- Fe5 cluster on freestanding monolayer MoS2 with one in 16 top S atoms missing, most stable structure located, not reacted with the substrate: r2SCAN+rVV10 (remark: this method missed its lab check; each separated part has a vacancy of its own; rests on an intact structure that is metastable against reacting with the surface) energy required to detach a single atom from the cluster onto the bare surface as an isolated adatom -0.15 eV, fragmentation energy into adsorbed clusters of 3 and 2 atoms 0.73 eV
- Ag_6 on single-layer MoSe2, most stable structure located, not reacted with the substrate: r2SCAN+rVV10 (remark: this method missed its lab check; the program warned about an electronic state) energy required to detach a single atom from the cluster onto the bare surface as an isolated adatom 1.97 eV